Calculated properties

Cu3Na3As2 [R-3m] | r²SCAN | formation energy per atom -0.4 eV/atom
Pb3CdHg [I4mm] | r²SCAN | formation energy per atom 0.0 eV/atom
HgI [R-3m] | HSE06+D3 | formation energy per atom -0.2 eV/atom; vs experimental value: Hg2I2 (yellow, I4/mmm): formation enthalpy -121 kJ/mol, or -0.31342 eV/atom (298.16 K)
Os4Ru2B7H [P63/mmc] | GGA-PBEsol | formation energy per atom -0.3 eV/atom